{"formula": "Mg2 Ni3 P1", "sg": "#166", "xc": "TASK", "remark": "not checked against measurements", "ballistic conductance per area (across the (0001) plane) [×10¹⁵ S/m²]": 0.975, "ballistic conductance per area (across the (10-10) plane) [×10¹⁵ S/m²]": 0.550, "ballistic conductance per area (across the (11-20) plane) [×10¹⁵ S/m²]": 0.539, "ballistic conductance per area (across the (10-11) plane) [×10¹⁵ S/m²]": 0.592, "ballistic conductance per area (mean over all planes) [×10¹⁵ S/m²]": 0.713}
{"formula": "FeB-type HfSi", "case": "r2SCAN-relaxed structure, b < c < a", "xc": "r2SCAN + SOC", "ballistic conductance per area (across the (111) plane) [×10¹⁵ S/m²]": 0.192}
{"formula": "CaZn5", "sg": "P6/mmm", "xc": "LAK", "remark": "not checked against measurements", "ballistic conductance per area (across the (0001) plane) [×10¹⁵ S/m²]": 0.552, "ballistic conductance per area (across the (10-10) plane) [×10¹⁵ S/m²]": 0.557, "ballistic conductance per area (across the (11-20) plane) [×10¹⁵ S/m²]": 0.586, "ballistic conductance per area (across the (10-11) plane) [×10¹⁵ S/m²]": 0.645, "ballistic conductance per area (mean over all planes) [×10¹⁵ S/m²]": 0.617}
{"formula": "Sb4 Ta5", "sg": "#87", "case": "r2SCAN-optimized geometry", "xc": "LAK", "ballistic conductance per area (across the (001) plane) [×10¹⁵ S/m²]": 0.332, "ballistic conductance per area (across the (100) plane) [×10¹⁵ S/m²]": 0.273, "ballistic conductance per area (across the (110) plane) [×10¹⁵ S/m²]": 0.256, "ballistic conductance per area (across the (101) plane) [×10¹⁵ S/m²]": 0.325, "ballistic conductance per area (across the (111) plane) [×10¹⁵ S/m²]": 0.319}
{"formula": "NiAs-type PtBi", "case": "r2SCAN-optimized geometry", "xc": "DFT-PBEsol", "ballistic conductance per area (across the (0001) plane) [×10¹⁵ S/m²]": 0.695, "ballistic conductance per area (across the (10-10) plane) [×10¹⁵ S/m²]": 0.805, "ballistic conductance per area (across the (11-20) plane) [×10¹⁵ S/m²]": 0.820, "ballistic conductance per area (across the (10-11) plane) [×10¹⁵ S/m²]": 0.765}
{"formula": "Si2 Zr1", "sg": "#63", "xc": "DFT-r2SCAN", "remark": "not checked against measurements", "ballistic conductance per area (across the (001) plane) [×10¹⁵ S/m²]": 0.372, "ballistic conductance per area (across the (100) plane) [×10¹⁵ S/m²]": 0.329, "ballistic conductance per area (across the (010) plane) [×10¹⁵ S/m²]": 0.208, "ballistic conductance per area (across the (110) plane) [×10¹⁵ S/m²]": 0.325, "ballistic conductance per area (across the (101) plane) [×10¹⁵ S/m²]": 0.344, "ballistic conductance per area (across the (011) plane) [×10¹⁵ S/m²]": 0.367}
{"formula": "Br1 Zr1", "sg": "#166", "case": "r2SCAN-optimized geometry", "xc": "DFT-PBEsol", "remark": "without dispersion, so weakly bound layers or chains may lie too far apart; its Fermi surface is small, so slight doping could change this greatly; it has a gap, or nearly one, in some functional, so may be no metal", "ballistic conductance per area (across the (0001) plane) [×10¹⁵ S/m²]": 0.00351, "ballistic conductance per area (across the (10-10) plane) [×10¹⁵ S/m²]": 0.0464, "ballistic conductance per area (across the (11-20) plane) [×10¹⁵ S/m²]": 0.0465, "ballistic conductance per area (across the (10-11) plane) [×10¹⁵ S/m²]": 0.0462}
{"formula": "Pt2 Sr1", "sg": "#227", "case": "r2SCAN-optimized geometry", "xc": "LAK", "ballistic conductance per area (across the (001) plane) [×10¹⁵ S/m²]": 0.577, "ballistic conductance per area (across the (110) plane) [×10¹⁵ S/m²]": 0.589, "ballistic conductance per area (across the (111) plane) [×10¹⁵ S/m²]": 0.566}
{"formula": "Li1 Ru1 Sn4", "sg": "#140", "case": "r2SCAN-optimized geometry", "xc": "r2SCAN + SOC", "ballistic conductance per area (across the (001) plane) [×10¹⁵ S/m²]": 0.454, "ballistic conductance per area (across the (100) plane) [×10¹⁵ S/m²]": 0.269, "ballistic conductance per area (across the (110) plane) [×10¹⁵ S/m²]": 0.263, "ballistic conductance per area (across the (101) plane) [×10¹⁵ S/m²]": 0.350, "ballistic conductance per area (across the (111) plane) [×10¹⁵ S/m²]": 0.320}
{"formula": "Lu5NiPb3", "sg": "P63/mcm", "case": "r2SCAN structure", "xc": "r2SCAN + SOC", "ballistic conductance per area (across the (0001) plane) [×10¹⁵ S/m²]": 0.369, "ballistic conductance per area (across the (10-10) plane) [×10¹⁵ S/m²]": 0.229, "ballistic conductance per area (across the (11-20) plane) [×10¹⁵ S/m²]": 0.228, "ballistic conductance per area (across the (10-11) plane) [×10¹⁵ S/m²]": 0.318}
{"formula": "As1 C1 V3", "sg": "#63", "case": "crystal structure from r2SCAN, cell edges a, c, b in order of increasing length", "xc": "LAK", "ballistic conductance per area (across the (001) plane) [×10¹⁵ S/m²]": 0.610, "ballistic conductance per area (across the (100) plane) [×10¹⁵ S/m²]": 0.624, "ballistic conductance per area (across the (010) plane) [×10¹⁵ S/m²]": 0.458, "ballistic conductance per area (across the (110) plane) [×10¹⁵ S/m²]": 0.612, "ballistic conductance per area (across the (101) plane) [×10¹⁵ S/m²]": 0.653, "ballistic conductance per area (across the (011) plane) [×10¹⁵ S/m²]": 0.595}
{"formula": "Pt2Ga3", "sg": "P-3m1", "case": "r2SCAN structure", "xc": "r2SCAN + SOC", "ballistic conductance per area (across the (0001) plane) [×10¹⁵ S/m²]": 0.329, "ballistic conductance per area (across the (10-10) plane) [×10¹⁵ S/m²]": 0.514, "ballistic conductance per area (across the (11-20) plane) [×10¹⁵ S/m²]": 0.510, "ballistic conductance per area (across the (10-11) plane) [×10¹⁵ S/m²]": 0.468}
{"formula": "YNiIn2", "sg": "Cmcm", "case": "r2SCAN structure, axes a < c < b", "xc": "DFT-r2SCAN", "ballistic conductance per area (across the (111) plane) [×10¹⁵ S/m²]": 0.432}
{"formula": "YRuGa3", "sg": "Pm-3m", "case": "r2SCAN structure", "xc": "DFT-r2SCAN", "ballistic conductance per area (across the (001) plane) [×10¹⁵ S/m²]": 0.363, "ballistic conductance per area (across the (110) plane) [×10¹⁵ S/m²]": 0.340, "ballistic conductance per area (across the (111) plane) [×10¹⁵ S/m²]": 0.339}
{"formula": "Al3 Ni5", "sg": "#65", "case": "a < b setting", "xc": "r2SCAN + SOC", "remark": "not checked against measurements", "ballistic conductance per area (across the (111) plane) [×10¹⁵ S/m²]": 0.618, "ballistic conductance per area (mean over all planes) [×10¹⁵ S/m²]": 0.596}
{"formula": "NaAuIn2", "sg": "Cmcm", "case": "r2SCAN structure, axes a < c < b", "xc": "DFT-HSE06", "ballistic conductance per area (across the (001) plane) [×10¹⁵ S/m²]": 0.453, "ballistic conductance per area (across the (100) plane) [×10¹⁵ S/m²]": 0.464, "ballistic conductance per area (across the (010) plane) [×10¹⁵ S/m²]": 0.308, "ballistic conductance per area (across the (110) plane) [×10¹⁵ S/m²]": 0.442, "ballistic conductance per area (across the (101) plane) [×10¹⁵ S/m²]": 0.446, "ballistic conductance per area (across the (011) plane) [×10¹⁵ S/m²]": 0.403}